Calculated properties

When Mn2CuGe in P4/mmm is calculated with PBEsol+DMFT, the largest local d moment surviving at long times in the paramagnet is 3.044 Bohr magnetons and the max. instantaneous d moment is 3.320 Bohr magnetons.
We ran rev-vdW-DF2 on Zr3W3C5 in Cm and found that its electronic DOS in a window of about ±0.4 eV centered on the Fermi energy is 0.379 states/eV per atom.
When a neutral missing Cu atom (site 2 of 3) in RhPd4Cu5 in P4/mmm, No. 123 (periodic cell with 40 atoms) is calculated with r2SCAN+rVV10, the electronic DOS in a window of about ±0.4 eV centered on the Fermi energy is 0.888 states/eV per atom, the spin polarisation near the Fermi level is -23.16 %, the M_tot per cell is 6.481 Bohr magnetons and the maximum local spin moment is 1.074 Bohr magnetons.
When the (001) surface plane of AuSn2 in C2/c, No. 15 (slab thickness = 10.7 Å) is calculated with r2SCAN+SOC, the calculated energy band gap is 0.00 eV. Experimentally, bulk AuSn2 (Pbca) has a band gap of 0 eV (a metal, no gap).
We ran HSE06 on Ga3AlBAs5 in Cm, No. 8 and found that its calculated energy band gap is 1.28 eV.
When the (110) surface plane of V2Ru2Ga in Cmcm, No. 63 (slab thickness = 5.9 Å) is calculated with PBEsol, the surface formation energy is 2.93 J/m².
When the (100) surface of TaIrNiZn in I-4m2 (3.9 Å film) is calculated with r²SCAN, the electronic DOS in a window of about ±0.2 eV centered on the Fermi energy is 0.428 states/eV per atom.
When a neutral missing Au atom (site 2 of 4) in Mg2MnAu9 in P4/mmm, No. 123 (24-atom supercell, referenced to the pure elements) is calculated with PET-OMat-S (machine-learned potential), the energy of formation is 0.69 eV.
We ran PBEsol on Cs2CoS2F in P-3m1 (remark: doubtful: a label or description may not fit the structure that was computed) and found that its electron band mass is 0.93 m0.
When U2Pt2Sn in P4/mbm, No. 127 is calculated with HSE06, the total magnetic moment per atom is 0.88 μB per atom.
When a (11-20) film of ScAuIn (about 9 Å thick) is calculated with PBEsol, the electronic DOS in a window of about ±0.2 eV centered on the Fermi energy is 1.059 states/eV per atom.
We ran HSE06 on SrNi2ZnF8 in Cmmm, No. 65 and found that its calculated energy band gap is 5.88 eV.
When NbWMo3 in I4mm, No. 107 is calculated with PBEsol, the lowest optical phonon frequency at Γ (imaginary shown as negative) is 114.8 1/cm.
We ran HSE06+D3(BJ) on NbFeSe2 in P21/c, No. 14 and found that its electronic DOS in a window of about ±0.4 eV centered on the Fermi energy is 0.169 states/eV per atom, its spin polarisation near the Fermi level is -20.18 % and its maximum local spin moment is 2.900 Bohr magnetons.
When HgZn4S2Te3 in Cm, No. 8 is calculated with r²SCAN, the cell length a is 13.93 Å, the unit cell dimension b is 4.170 Å and the c is 10.25 Å.
When HP2-SiS2 in P21/c is calculated with HSE06, the cell length a is 7.441 Å, the unit cell dimension b is 7.550 Å, the c is 15.23 Å and the conventional-cell β is 101.3 °.
When CsHF2 in C2/m is calculated with r²SCAN, the electron band mass is 0.58 m0.
When the (110) surface plane of SrCa2Al in P4mm, No. 99 (slab thickness = 5.4 Å) is calculated with PBEsol, the surface formation energy is 0.55 J/m².
We ran HSE06 on Sr3ScCrO6 in R-3c, No. 167 (remark: not the ground state) and found that its cell length a is 9.687 Å and its c is 10.90 Å.
We ran PBEsol on Sc5Bi4Te in I4/m, No. 87 and found that its lowest optical phonon frequency at Γ (imaginary shown as negative) is 45.43 1/cm.
When a (11-20)-cut slab of CuCoS2 (~12 Å thick, indexed on the ordered crystal's axes, outermost Co replaced by Zn) is calculated with PBEsol, the calculated energy band gap is 0.00 eV.
When a neutral missing P atom in Fr2GeP2 in Ibam, No. 72 (periodic cell with 30 atoms) is calculated with GAM, the M_tot per cell is 1 Bohr magnetons and the maximum local spin moment is 0.179 Bohr magnetons.
We ran r2SCAN+D3(BJ) on a nanosheet of ZrF4 in Ccce, No. 68 (1 ML) and found that its hole effective mass m_h* harmonically averaged over directions is 1.935 m0.
When SrSnZnSb2 in Cmc21, No. 36 is calculated with HSE06 (remark: doubtful: it includes the strain energy of another functional's geometry), the enthalpy of formation is -0.46 eV atom⁻¹.
We ran HSE06 on a neutral missing Ba atom (9-fold site) in Ba3LaFe2O9 in P-3m1, No. 164 (periodic cell with 30 atoms) and found that its electronic DOS in a window of about ±0.4 eV centered on the Fermi energy is 0.049 states/eV per atom, its spin polarisation near the Fermi level is -11.60 %, its M_tot per cell is 12 Bohr magnetons and its maximum local spin moment is 2.952 Bohr magnetons.
When ZrTaN3 in Pnma, No. 62 is calculated with HSE06, the volume is 10.6 Å³/atom.
When a neutral missing vanadium atom in V2NiAu in P4/mmm, No. 123 (32-atom supercell, referenced to the pure elements) is calculated with PET-OMat-S (machine-learned potential), the energy of formation is 1.55 eV.
We ran HSE12 on a (100)-cut slab of SrMnSi (~10 Å thick, indexed on the ordered crystal's axes, outermost Sr replaced by Ca) and found that its electronic DOS in a window of about ±0.2 eV centered on the Fermi energy is 0.260 states/eV per atom, its spin polarisation near the Fermi level is 22.42 % and its maximum local spin moment is 3.738 Bohr magnetons.
We ran SOGGA on the (001) surface plane of ZrCoGe in Pnma, No. 62 (slab thickness = 10.7 Å) and found that its work function Φ is 3.44 eV.
We ran PET-OMat-S (machine-learned potential) on a Hf dopant on a Bi site in La2BiO2 in I4/mmm, No. 139 (1 out of 5) and found that its energy of substitution is 3.01 eV.
When a Cu dopant on a Hg site (site 4 of 4) in Hg4Zn3Te7 in Cm, No. 8 (1 out of 12) is calculated with PET-OMAD-S (machine-learned potential), the energy of substitution is 0.30 eV.
We ran PBEsol+DMFT on a neutral missing Co atom in CrCoPt2 in P4/mmm, No. 123 (periodic cell with 32 atoms) and found that its largest local d moment surviving at long times in the paramagnet is 2.978 Bohr magnetons and its max. instantaneous d moment is 3.381 Bohr magnetons.